HSE06@PBE predicts that a nanosheet of GeSSe (remark: doubtful) has an E_vac − E_CBM of 5.39 eV.

r²SCAN+D3(BJ)-ATM predicts that MgIn₂HfO₆ in P3̄m1 (+2.25% axial strain along [112̄0] at fixed cross-section) (remark: doubtful) has a hole effective mass (harmonic mean over directions) of 2.069 mₑ.

PBE predicts that rock-salt ScAs in Fm-3m (-1% biaxial strain in the (001) plane) has a softest optical mode frequency at q = 0 (negative if unstable) of 228.1 1/cm.

PBE+D3(BJ) predicts that SnPtSe₄ in C2/m (+2.4% isotropic strain within the (100) plane) has a longest Se bond length in the first coordination shell of 2.748 Å and a relative change in the (100) interplanar spacing of -4.702 %.

PBE predicts that Hf₂NbTi₂C₅ in R3m (+0.75% isotropic strain within the (0001) plane) has a relative change in the (0001) interplanar spacing of -0.410 %.

r2SCAN gives PbFCl-type BaFI (-2.25% axial strain along [110] at fixed cross-section) a softest optical mode frequency at q = 0 (negative if unstable) of 65.60 1/cm, an ε∞ (isotropic average) of 3.519 and a long-wavelength index of refraction (isotropic average) of 1.876.

MACE-MPA-0 (machine-learned potential) predicts that NiSc in Pm-3m (+3% biaxial strain in the (001) plane, other dimensions held) has an energy difference ΔE with respect to the unstrained lattice of 21.76 meV atom⁻¹ and a mean in-plane stress σ∥ (positive = tensile) of 6.797 GPa.

PBEsol gives LiInPtSn in F4̄3m an E_form of -0.47 eV/atom.

SevenNet-l3i5 (machine-learned potential) gives AgAuMn2As2 in P-4m2 an E_form of 0.06 eV/atom.

r2SCAN predicts that a nanosheet of Sn₂SeTe has a lattice parameter a of 4.429 Å, a b lattice parameter of 8.822 Å, a nearest-neighbor distance averaged over all atoms of 2.787 Å, a distance between the outermost atomic planes of 3.138 Å, a minimum first-shell coordination distance d_min of Sn of 2.678 Å and a longest Sn bond length in the first coordination shell of 3.223 Å.

r2SCAN predicts that a nanosheet of LiBiCl₄ has an electron effective mass m* of 0.52 mₑ.

vdW-DF-C09 predicts that GeScSbSe₄ in R3m has a DOS near EF (about ±0.2 eV) of 0.303 states/eV per atom.